With r2SCANh, we obtain for MoO6TiZn (P2_12_12) a calculated band gap of 3.49 eV. With r2SCAN, from the Fermi surface, we obtain for Zn3Al (R-3m) a ⟨ω_p⟩ of 9.56 eV. With r2SCAN+rVV10, we obtain for Au3NbTe4 (P-3m1) a density of 10.10 g/cm^3, an E_hull (compound itself excluded from the hull) of 289 meV per atom, an atomisation energy per atom of 3.49 eV/atom and a DOS(E_F) of 0.53 per eV per atom. Calculations on a (110) slab of O4Sn3Zn (Fm-3m) with r²SCAN yield a surface energy per unit area of 0.40 J/m². With r2SCAN+rVV10, we obtain for BiScSe2 (R-3m) a magnetization M of 0.00 μ_B/atom. With PBEsol with the coupling to phonons, we obtain for H2N6Zr7 (R-3m) a Sommerfeld constant γ of 15.22 mJ/(mol K²). Calculations on BeMgO8Ti2V2 (Cmc2_1) with r2SCAN+U yield a formation enthalpy of -2.91 eV/atom. With r²SCAN, we obtain for the (10-12) surface of Sc2Ti3Sn3 (P63/mcm) an electron work function of 3.98 eV. With r2SCAN, at 0 K, by one route, we obtain for ZnTiO3 (C2/m) a spontaneous polarization of 0 μC/cm2. With r2SCAN+rVV10, we obtain for the (0001) surface of WMoSe2S2 (P-3m1) an ionization potential of 5.38 eV. Calculations on LiAl2O4H (R-3m) with r²SCAN yield a magnetization M of 0.00 μ_B/atom. Calculations on alpha-SV3 with r²SCAN yield a modulus of rigidity of 104 GPa and a Young's modulus (Y) of 268 GPa.